We ran LAK on r2SCAN geometries on an O atom (bonded to 4 In; 2.64 Å from the defect) at an O vacancy (charge +2; the missing O was bonded to 3 In and 1 Zn; nearest metals In at 2.5 Å, In at 2.6 Å, Zn at 2.7 Å, In at 2.9 Å and In at 3.4 Å) in amorphous indium gallium zinc oxide with an atomic ratio of In:Ga:Zn = 3:1:1 (remark: such values missed their lab check; a learned potential made the glass) and found that its oxygen-17 quadrupolar coupling C_Q is -1.09 MHz.